Simulation summary

DFT (LDA) run on (111)-oriented cubic cesium zirconium iodide surface, 20.0-Å-thick slab finished: CBM depth below vacuum = 4.04 eV
hybrid DFT (HSE06) run on (100)-oriented orthorhombic GeSc2SeTe3 surface (Imm2, no. 44), 8.7-Å-thick slab finished: calculated E_gap = 1.09 eV
PBE0@PBE run on (100)-oriented tetragonal hafnium dioxide surface, 5.3-Å-thick slab finished: CBM depth below vacuum = 1.28 eV; vs measured: HfO2 (phase not stated): electron affinity = 2.7 eV
WC run on (0001)-oriented hcp elemental silver surface, 9.5-Å-thick slab finished: surface energy per unit area = 0.97 J/m^2; vs measured: Ag (Fm-3m): mean surface energy = 1.1 J/m² (at the melting point)
DFT (LDA) run on CdH2O2, two-dimensional crystal finished: CBM depth below vacuum = 2.40 eV
DFT-PBE run on hexagonal NbMoS4 (P-6m2, no. 187) finished: density of states within about 0.4 eV of the Fermi energy = 0.359 states/eV per atom
RPBE run on cristobalite-type boron phosphate (remark: doubtful: it includes the strain energy of another functional's geometry) finished: E_form = -2.13 eV/atom
PET-OMAD-S+D3(BJ) (machine-learned potential) run on trigonal Ga2TeSe (P-3m1, no. 164) (remark: without LO-TO splitting) finished: ω_max(Γ) = 294 cm-1